| formula | symmetry | case | functional | remark | result |
|---|---|---|---|---|---|
| reaction Ru(CH2CHCH2)2(cod)* → Ru(cyclo[CCH2CH2CHCHCH2CH2CH])(CH2CHCH2)2* + H* on Ru(0001) precovered with 7.5 CO per nm² | - | 1.59 nm² cell, cod: 1,5-cyclooctadiene | optB88-vdW//rev-vdW-DF2 | the same calculation in rev-vdW-DF2 missed its lab check on clean surfaces' barriers; the barrier may be too high, as the path starts above the reactants' lowest state; the clean surface's value is doubtful | energy of the transition state less that on the clean surface, both relative to the gas 0.73 eV |
| Ga₂O₃ (amorphous) | - | O atom (bonded to 3 Ga; to 4 Ga without the defect; 3.39 Å from the defect) at an O vacancy (charge 0; the missing O was bonded to 2 Ga; nearest metals Ga at 1.4 Å, Ga at 1.6 Å, Ga at 2.7 Å, Ga at 3.6 Å and Ga at 3.6 Å) | r2SCAN | such values missed their lab check; a learned potential made the glass | quadrupole coupling C_Q of ¹⁷O 4.62 MHz; field-gradient asymmetry η 0.38 |
| BaTiO₃ perovskite | - | (111) film clamped to the lattice of SrRuO3, space group R3m, pseudocubic axes a ≤ b ≤ c | r²SCAN+rVV10 | this method missed its lab check; the cell is polar, so this may be a frozen ferroelectric's response; r2SCAN+rVV10 missed a lab check of how strain shifts anatase's soft mode | soft-mode share of the ionic permittivity along a 0.75; soft-mode share of the ionic permittivity along b 0.75 |
| hafnon (hafnium silicate) | - | aluminum–fluorine defect pair (Al_Si–F_O), charge +1, spin 1/2, about C1 symmetry, nucleus: O with 1 Al at 1.79 Å and 2 Hf at 2.20 to 2.36 Å, with the most spin | HSE06 | - | net p spin on the atom (in its PAW sphere) 0.661 electrons |
| chlorine substituting for oxygen in amorphous indium gallium zinc oxide (In:Ga:Zn = 1:1:4) | - | on a host O site, original nearest neighbours Ga (1.85 Å), Ga (1.85 Å) and Zn (1.92 Å) | DD-PBE0 | a learned potential made the glass; not checked against measurements; one site in one model | Fermi level, counted upwards from the conduction band minimum, at which the ion takes two electrons and parts into a neutral O vacancy and a distant ion (charge +1) -0.22 eV |
| monoclinic ZrO2 | P21/c | Pd on Zr's site, net spin 0 μB at charge -2 and 1 μB at charge -3 | r2SCAN | the host also self-traps holes; such energies were too low in their lab check | vertical emission energy if radiative (hole capture at charge -3) 2.37 eV |
| slab model of the monoclinic Hf₀.₅Zr₀.₅O₂ (1̄11) surface (P21/c, free-standing, 6 cation layers) | - | Hf and Zr in alternate planes, bare, doped with 1 Y for Hf and 1 interstitial H per 44 Å² cell, dopants in the middle layers | r²SCAN+rVV10 | not checked against measurements; the k-mesh can miss a band edge | ionisation energy (face with the higher vacuum level) 6.87 eV; ionisation energy (face with the lower vacuum level) 6.71 eV; electron affinity (face with the higher vacuum level) 2.90 eV; electron affinity (face with the lower vacuum level) 2.74 eV; calculated band gap (counting any surface states) 3.97 eV |
| HfO2 | Pca21 | C on O's site, charge +3, at a 4-fold site of O, C1 symmetry, local vibrational mode: the 2nd highest of 2, an asymmetric O-C-O stretch | r2SCAN | its lab check passed, but had no case like this | harmonic wavenumber 973 cm-1; harmonic wavenumber (¹³C in place of ¹²C at the defect's C) 949 cm-1; harmonic wavenumber (¹⁸O in place of ¹⁶O at an O 1.40 Å from the defect's C) 961 cm-1 |
| amorphous HfO₂/amorphous Al₂O₃ heterostructure | - | Al atom (bonded to 5 O at 1.78 to 1.98 Å; 6.4 Å from the defect's centre; 2.1 Å into the amorphous Al2O3 from the interface) at interstitial H (charge -1; 2.3 Å into the amorphous HfO2 from the interface) in a stack | HSE06 ΔSCF | atoms' shifts narrowly missed their lab check; one small model of the interface; the frozen core made Al's shifts 12% off in test molecules | core-level Al 2p binding-energy shift (relative to the same atom without the defect) -0.12 eV |
| In-Ga-Zn oxide (amorphous, 2:1:3 metal atomic ratio) | - | O atom (bonded to 4 Zn; 3.36 Å from the defect) at interstitial H (charge -1; as a hydroxyl; nearest metals Zn at 2.5 Å, In at 2.7 Å, Zn at 2.7 Å, Zn at 2.8 Å and In at 3.1 Å) | LAK on r²SCAN geometries | such values missed their lab check; a learned potential made the glass; metals trap two of the electrons, and in HSE06 such forms are almost never as stable as charge +1; includes a lasting rearrangement of the glass | quadrupole coupling C_Q of ¹⁷O 1.43 MHz |
| 4H-silicon carbide | - | magnesium–oxygen defect pair (Mg_Si–O_C), most stable geometry for each charge state | HSE06 | not checked against measurements | relaxation volume (charge 0) 4.2 Å³; slope of the formation energy with tensile biaxial strain in the (001) plane (charge 0) -135 meV/%; slope of the formation energy with tensile strain under uniaxial stress along [100] (charge 0, minimum over orientations) -57 meV/%; slope of the formation energy with tensile strain under uniaxial stress along [100] (charge 0, maximum over orientations) -47 meV/% |
| Zn+Ge co-substituted GaN in the zinc blende structure (cation site fractions: Zn 4.17%, Ge 4.17%) | - | zero pressure, one Ga₄₄Zn₂Ge₂N₄₈ SQS | HSE06 on r²SCAN+rVV10 geometries | not checked against measurements | highest filled level relative to the wurtzite phase's (aligned at the anions) 0.36 eV; lowest empty level relative to the wurtzite phase's (aligned at the anions) -0.20 eV |
| bare amorphous Al2O3 | - | O atom (bonded to H and C, and to Al of the surface) of intact adsorbed EtOH, coverage 0.90 per nm² | PBEsol ΔSCF on r²SCAN+rVV10 geometries | not checked against measurements; one small patch, and a learned potential made the glass; at best metastable, as a reacted form is lower | core-level O 1s binding-energy shift (relative to O bonded to H and C in gaseous EtOH) 1.64 eV |
| CH₃NH₂ on Si/Ti-terminated Ti₅Si₃(0001) | - | - | detailed balance with unit sticking on optB88-vdW//rev-vdW-DF2 | the same calculation in rev-vdW-DF2 missed its lab check on binding energies; the program warned about an electronic state | log10 of the desorption rate constant in s⁻¹ (200 °C) 2.1; log10 of the desorption rate constant in s⁻¹ (300 °C) 4.5; log10 of the desorption rate constant in s⁻¹ (400 °C) 6.2 |
| clean TiN(100) | - | one impact of a neutral 25 eV Xe atom, perpendicular impact aimed 0.1 Å from the highest Ti atom, trajectory 0.10 Å from an Ti 0.2 Å deep and 0.10 Å from an N 2.2 Å deep, slab temperature 0 K, depth increasing into the slab from zero at the host's highest atom, negative above it | r²SCAN molecular dynamics | one trajectory, not a mean | gain in potential energy (at 1.3 fs) -0.04 eV; gain in potential energy (at 11.6 fs) -0.07 eV; gain in potential energy (at 22.3 fs) -0.07 eV; gain in potential energy (at 33 fs) 0.40 eV; gain in potential energy (at 44.1 fs) 4.67 eV; gain in potential energy (at 51.8 fs) 10.00 eV |
| trinickel aluminide (Ni₃Al) | Pm3̄m | sulfur in an interstitial position (Sᵢ), 1 bar S₂ atmosphere, in the absence of compound formation | r2SCAN | not checked against measurements; run without spin, though r2SCAN would give the crystal moments | log10 of the solubility in S atoms per host atom (100 °C) -15.4; log10 of the solubility in S atoms per host atom (400 °C) -11.3; log10 of the solubility in S atoms per host atom (800 °C) -9.3 |
| O interstitial defect near the interface between SiO₂ and the underlying Si₃N₄ | - | 0.5 Å into the amorphous SiO2 from interface 2, bonded to 2 Si at charge +2, bonded to 2 Si at charge -2, Fermi level at the VBM of amorphous Si3N4, against O2 molecules | HSE06 | one site in one model; its depth differs with its charge; not checked against measurements | formation energy (charge -2) 3.43 eV |
| amorphous In-Ga oxide (In:Ga = 1:5) | - | nearest metal to an H on metal at an O vacancy holding one H (charge +1) | HSE06 on r²SCAN geometries | such values missed their lab check; a learned potential made the glass; some sites aren't minima in HSE06; some sites include a lasting rearrangement of the glass | size of the quadrupole coupling C_Q of ⁷¹Ga (mean over 24 sites where that is Ga) 19.6 MHz; size of the quadrupole coupling C_Q of ⁷¹Ga (lowest of 24 sites where that is Ga) 7.3 MHz; size of the quadrupole coupling C_Q of ⁷¹Ga (highest of 24 sites where that is Ga) 37.3 MHz; scatter (1σ) of the size of the quadrupole coupling C_Q of ⁷¹Ga (over 24 sites where that is Ga) 7.5 MHz; size of the quadrupole coupling C_Q of ⁷¹Ga (mean over the 16 sites where it's bonded to 3 O and 1 H) 20.5 MHz; size of the quadrupole coupling C_Q of ⁷¹Ga (mean over the 8 sites where it's bonded to 4 O and 1 H) 17.7 MHz |
| quartz (silica) | P3₂21 | hafnium–phosphorus defect pair (Hf_Si–P_Si), charge 0, spin 1/2, about C1 symmetry, nucleus: P with 4 O at 1.58 to 1.73 Å, part of the defect and with the most spin | PBEsol on HSE06 geometries | this charge is never the stable one | net spin on the atom (in its Voronoi cell) 0.520 electrons |
| gaseous PbOF2 | - | name: difluorooxolead | binary-encounter-Bethe (BEB) theory on G0W0 levels//ωB97X-D3(BJ) | not checked against measurements; too low, as an outer core shell is left out | electron-impact ionization rate coefficient (Maxwellian electrons, kT = 2 eV) 7e-17 m³/s; electron-impact ionization rate coefficient (Maxwellian electrons, kT = 3 eV) 7.9e-16 m³/s; electron-impact ionization rate coefficient (Maxwellian electrons, kT = 5 eV) 6.6e-15 m³/s; electron-impact ionization rate coefficient (Maxwellian electrons, kT = 10 eV) 4.1e-14 m³/s |
| amorphous ternary oxide containing indium and gallium in a mole ratio of 1 to 1 | - | O atom (bonded to 1 In and 2 Ga; 2.79 Å from the defect) at an O vacancy holding one H (charge -1; as H on metal; the missing O was bonded to 3 In and 1 Ga; nearest metals Ga at 1.5 Å, In at 2.4 Å, In at 2.4 Å, In at 2.5 Å and Ga at 3.6 Å) | r2SCAN | such values missed their lab check; a learned potential made the glass; it may ionize in a larger cell; metals trap two of the electrons, and in HSE06 such forms are almost never as stable as charge +1 | quadrupole coupling C_Q of ¹⁷O 5.47 MHz; field-gradient asymmetry η 0.22 |
| fluorinated wurtzite-phase ZnO(101̄0) carrying 11.9 F/nm² | - | Al atom (in C2H6Al; bonded to 2 C, and to F and O of the surface) of reacted AlMe2Cl (split into C2H6Al (on F, O and Zn) and Cl (on Zn)), areal coverage of 0.75 per square nanometer | PBEsol ΔSCF on r²SCAN+rVV10 geometries | not checked against measurements; the surface is metastable, as it has a lower form; other products may be lower | core-level Al 2p3/2 binding-energy shift (relative to Al bonded to 2 C and Cl in gaseous AlMe2Cl) -0.57 eV |
| amorphous In-Ga-Zn oxide (In:Ga:Zn = 1:4:1) | - | Ga atom (bonded to 4 O; 3.23 Å from the defect) at an O vacancy (charge +2; the missing O was bonded to 1 In and 2 Ga; nearest metals Ga at 2.6 Å, In at 2.6 Å, Ga at 2.8 Å, Ga at 3.0 Å and Ga at 3.2 Å) | r2SCAN | such values missed their lab check; a learned potential made the glass | quadrupole coupling C_Q of ⁷¹Ga -11.0 MHz; field-gradient asymmetry η 0.47 |
| diamond cubic silicon | Fd3̄m | gold–sulfur defect pair (Au_Si–S_Si), overall spin moment 2 μB when the defect charge is +1, 1 μB when it is 0 | HSE06 | the spin is unsure; such barriers missed their lab check, and real ones can be far lower | Marcus capture barrier (electron capture at charge +1) 0.33 eV; Marcus capture barrier (hole capture at charge 0) 0.21 eV |